Compound; Symmetry; System; Functional; ΔEf [eV]; lab value
rhombohedral Sb; -; neutral monovacancy (V_Sb), 32 atoms per supercell, pure elements as reference; DFT (PBE); 1.4; Sb (rhombohedral, R-3m): vacancy formation energy = 1.4 eV
SnSSe; P3m1, No. 156; neutral selenium on the tin site (Se_Sn) (next to 6 Se), 36 atoms per supercell, pure elements as reference; PBE+D3(BJ); 1.5; -